| Crystal | Space group | Functional | Remark | E_form [eV atom⁻¹] | observed |
|---|---|---|---|---|---|
| orthorhombic Cr₃Nb₂WN₆ | Cmmm | PET-OMat-S (machine-learned potential) | - | -0.50 | - |
| hexagonal NbN | P6₃mc | DFT (PBE) | doubtful: it includes the strain energy of another functional's geometry | -0.78 | NbN (phase not stated): formation enthalpy = -56.2 kcal/mol (298 K) |
| CdS | P63mc | DFT (r2SCAN) | - | -0.83 | CdS (α (hexagonal), P63mc): formation enthalpy = -162 kJ/mol, or -0.84 eV/atom (298 K) |
| orthorhombic NaLaZr₂O₆ | Amm2 | MACE-MPA-0 (machine-learned potential) | - | -3.27 | - |
| monoclinic Nb₂TiWO₈ | Cm | DFT (PBEsol) | - | -2.49 | - |
| monoclinic ordered Sn₀.₇₅Si₀.₂₅O₂ | P2 | MACE-MPA-0 (machine-learned potential) | - | -1.98 | - |
| hexagonal Pb₅As₃H | P6₃/mcm | PET-OMAD-S (machine-learned potential) | - | 0.12 | - |
| cubic ordered Rb₀.₅K₀.₅MgF₃ | Fm3̄m | vdW-DF2 | - | -3.68 | - |